First-principles data

1. CdY₃C (Pm-3m): r2SCAN formation energy -0.47 eV atom⁻¹
2. Na₂SrPbCl₆ (R3): WC (remark: doubtful: it includes the strain energy of another functional's geometry) formation energy -1.84 eV atom⁻¹
3. TiV₂Ru (F-43m): MS1 formation energy -0.33 eV atom⁻¹
4. Ba3SrAg4Te6 (Cm): AM05 (remark: doubtful: it includes the strain energy of another functional's geometry) formation energy -1.01 eV atom⁻¹